Calculated properties

At the HSE06 ΔSCF on r2SCAN geometries level, an In atom (neighbours O at 2.15, 2.16, 2.18, 2.23 and 2.45 Å; H at 1.82 Å; nearest metal Zn at 3.06 Å; 1.82 Å from the defect) at an O vacancy holding one H (charge -1; as H on metal; the missing O was bonded to 3 In; nearest metals In at 1.7 Å, In at 1.9 Å, In at 2.3 Å, Zn at 3.0 Å and In at 3.8 Å) in amorphous In-Zn oxide (In:Zn = 5:1) (remark: not checked against measurements; a learned potential made the glass; it may ionize in a larger cell; metals trap two of the electrons, and in HSE06 such forms are almost never as stable as charge +1; without the cell's charged background, about 0.2 eV higher per unit of positive charge) shows a core-level In 3d binding-energy shift (relative to its element's mean in the defect-free film) of -0.36 eV. At the LAK ΔSCF on r2SCAN geometries level, an In atom (with a share of the trapped electrons; neighbours O at 2.16, 2.18, 2.22, 2.33 and 2.50 Å; nearest metal In at 2.90 Å; 1.94 Å from the defect) at an O vacancy (charge 0; the missing O was bonded to 3 In; nearest metals In at 1.9 Å, In at 1.9 Å, In at 2.5 Å, In at 3.0 Å and Ga at 3.4 Å) in amorphous In-Ga-Zn-O (In:Ga:Zn = 3:2:1) (remark: not checked against measurements; a learned potential made the glass) shows a core-level In 3d binding-energy shift (relative to its element's mean in the defect-free film) of -0.32 eV. At the HSE06 ΔSCF on r2SCAN geometries level, an In atom (with a share of the trapped electrons; neighbours O at 2.22, 2.23, 2.23 and 2.33 Å; nearest metal In at 3.33 Å; 3.0 Å from the defect) at interstitial H (charge -1; as a hydroxyl; nearest metals In at 2.5 Å, In at 2.6 Å, In at 2.8 Å, In at 2.9 Å and In at 3.0 Å) in non-crystalline In₂O₃ (remark: not checked against measurements; a learned potential made the glass; it may ionize in a larger cell; metals trap two of the electrons, and in HSE06 such forms are almost never as stable as charge +1; includes a lasting rearrangement of the glass; without the cell's charged background, about 0.2 eV higher per unit of positive charge) shows a core-level In 3d binding-energy shift (relative to its element's mean in the defect-free film) of -0.61 eV. At the r2SCAN ΔSCF level, an In atom (neighbours O at 2.00, 2.03, 2.06 and 2.09 Å; nearest metal Ga at 3.23 Å; 2.26 Å from the defect) at an O vacancy (charge +2; the missing O was bonded to 3 In and 1 Ga; nearest metals In at 2.3 Å, Ga at 2.4 Å, In at 2.6 Å, In at 2.8 Å and In at 3.8 Å) in amorphous In-Ga-O with In:Ga = 1:1 (remark: not checked against measurements; a learned potential made the glass; without the cell's charged background, about 0.2 eV higher per unit of positive charge) shows a core-level In 3d binding-energy shift (relative to its element's mean in the defect-free film) of 0.55 eV.